DFT results

1. Si2CN4 [Aea2], interstitial Fe: DFT-r2SCAN net atomic charge of Fe from Bader analysis, defect charge state +2 1.34 e, net atomic charge of Fe from Bader analysis, defect charge state +1 1.12 e, net atomic charge of Fe from Bader analysis, defect charge state 0 0.90 e, net atomic charge of Fe from Bader analysis, defect charge state -1 1.12 e, net atomic charge of Fe from Bader analysis, defect charge state -2 0.97 e, net atomic charge of Fe from Bader analysis, defect charge state -3 0.83 e